Computed values

Crystal; Space group; Functional; Result
monoclinic Ca3Au4Ge2; C2/m, monoclinic; DFT (r2SCAN); "interband ε2 (0.5 eV) 58; interband ε2 (0.75 eV) 34; interband ε2 (1 eV) 25; interband ε2 (1.25 eV) 23; interband ε2 (1.5 eV) 20; interband ε2 (2 eV) 16"
LaPdP; I41md; DFT (r2SCAN); "interband ε2 (0.5 eV) 8.1; interband ε2 (0.75 eV) 8.1; interband ε2 (1 eV) 10; interband ε2 (1.25 eV) 20; interband ε2 (1.5 eV) 24; interband ε2 (2 eV) 14"
Ca5Ge2P; Pbam; DFT (r2SCAN); "interband ε2 (3 eV) 8.9; interband ε2 (5 eV) 5.0"
CsAu3Ga2; Pnma; DFT (r2SCAN); "interband ε2 (0.5 eV) 64; interband ε2 (0.75 eV) 49; interband ε2 (1 eV) 31; interband ε2 (1.25 eV) 28; interband ε2 (1.5 eV) 21; interband ε2 (2 eV) 17"
orthorhombic YMgZn; Pnma, orthorhombic; DFT (r2SCAN); "interband ε2 (0.5 eV) 57; interband ε2 (0.75 eV) 34; interband ε2 (1 eV) 25; interband ε2 (1.25 eV) 20; interband ε2 (1.5 eV) 17; interband ε2 (2 eV) 14"
cubic Fe2MnGe; F-43m, cubic; DFT (r2SCAN); "interband ε2 (3 eV) 13; interband ε2 (5 eV) 7.4"
Cs4Au3As; Pmm2; DFT (r2SCAN); "interband ε2 (3 eV) 6.4; interband ε2 (5 eV) 4.1"
tetragonal NiAuGa4; P4/mmm, tetragonal; DFT (r2SCAN); "interband ε2 (0.5 eV) 49; interband ε2 (0.75 eV) 49; interband ε2 (1 eV) 36; interband ε2 (1.25 eV) 23; interband ε2 (1.5 eV) 14; interband ε2 (2 eV) 15"
cubic YScNiPt; F-43m, cubic; DFT (r2SCAN); "interband ε2 (0.5 eV) 29; interband ε2 (0.75 eV) 13; interband ε2 (1 eV) 15; interband ε2 (1.25 eV) 14; interband ε2 (1.5 eV) 9.2; interband ε2 (2 eV) 9.0"
hexagonal Sc3Mg3Pt2; P-62m, hexagonal; DFT (r2SCAN); "interband ε2 (0.5 eV) 89; interband ε2 (0.75 eV) 69; interband ε2 (1 eV) 37; interband ε2 (1.25 eV) 28; interband ε2 (1.5 eV) 25; interband ε2 (2 eV) 15"
tetragonal SrIrAl6; P4/mmm, tetragonal; DFT (r2SCAN); "interband ε2 (0.5 eV) 76; interband ε2 (0.75 eV) 58; interband ε2 (1 eV) 30; interband ε2 (1.25 eV) 18; interband ε2 (1.5 eV) 16; interband ε2 (2 eV) 11"
cubic VCoCuAl; F-43m, cubic; DFT (r2SCAN); "interband ε2 (3 eV) 21; interband ε2 (5 eV) 7.4"
tetragonal FeNi5Pd2; I4/mmm, tetragonal; DFT (r2SCAN); "interband ε2 (0.5 eV) 80; interband ε2 (0.75 eV) 65; interband ε2 (1 eV) 51; interband ε2 (1.25 eV) 43; interband ε2 (1.5 eV) 36; interband ε2 (2 eV) 22"
rhombohedral CaScBi2; R-3m, rhombohedral; r2SCAN+rVV10; "interband ε2 (3 eV) 8.2; interband ε2 (5 eV) 7.3"
tetragonal Ge5SbTe4; I4/mmm, tetragonal; r2SCAN+rVV10; "interband ε2 (3 eV) 9.7; interband ε2 (5 eV) 1.3"
V5B2S; I4/mcm; DFT (r2SCAN); "interband ε2 (0.5 eV) 68; interband ε2 (0.75 eV) 48; interband ε2 (1 eV) 37; interband ε2 (1.25 eV) 32; interband ε2 (1.5 eV) 27; interband ε2 (2 eV) 24"
tetragonal ScRuSn; P4/nmm, tetragonal; DFT (r2SCAN); "interband ε2 (0.5 eV) 27; interband ε2 (0.75 eV) 13; interband ε2 (1 eV) 15; interband ε2 (1.25 eV) 17; interband ε2 (1.5 eV) 16; interband ε2 (2 eV) 14"
trigonal TiMo3Ga2C2; P3m1, trigonal; DFT (r2SCAN); "interband ε2 (3 eV) 17; interband ε2 (5 eV) 11"
monoclinic Y2PtGa2; C2/m, monoclinic; DFT (r2SCAN); "interband ε2 (0.5 eV) 57; interband ε2 (0.75 eV) 40; interband ε2 (1 eV) 34; interband ε2 (1.25 eV) 25; interband ε2 (1.5 eV) 21; interband ε2 (2 eV) 14"
BaBi4O6Cl2; I4/mmm; r2SCAN+rVV10; "interband ε2 (0.5 eV) 0.01; interband ε2 (0.75 eV) 0.62; interband ε2 (1 eV) 1.1; interband ε2 (1.25 eV) 1.1; interband ε2 (1.5 eV) 0.94; interband ε2 (2 eV) 1.2"
hexagonal Ta2Ni3Al; P63/mmc, hexagonal; DFT (r2SCAN); "interband ε2 (3 eV) 14; interband ε2 (5 eV) 8.3"
rhombohedral Cu8AuSe6; R-3, rhombohedral; DFT (r2SCAN); "interband ε2 (3 eV) 9.9; interband ε2 (5 eV) 7.4"
tetragonal Y2Ni3RhAs4; P-4m2, tetragonal; DFT (r2SCAN); "interband ε2 (3 eV) 13; interband ε2 (5 eV) 9.1"
tetragonal YZr2Ni; P4mm, tetragonal; DFT (r2SCAN); "interband ε2 (3 eV) 11; interband ε2 (5 eV) 7.4"